DFT results

Task: estimate the r²SCAN+rVV10 result for tetragonal (P42/nmc) Hf0.5Zr0.5O2 with Sc on 12.5% of the cation sites and compensating vacancies on 3.12% of the O sites (clamped to the polar phase's (111) plane at 0% biaxial strain, in its own lowest orientation, one quasi-random Hf14Zr14Sc4O62 cell).
Answer: ρ 7.788 g/cm^3 and effective polar-mode frequency 199 cm⁻¹

Task: estimate the rev-vdW-DF2 result for solid Fe(C8H18N)2 (C8H18N has SMILES CC(C)(C)[N-]C(C)(C)C) (molecular solid, SG P212121, 4 f.u./primitive cell) (remark: the crystal's structure is less sure, from a coarse mesh).
Answer: mass density 1.140 g/cm^3, minimum cell length 7.565 Å, middle lattice constant 11.038 Å and longest cell axis length 21.798 Å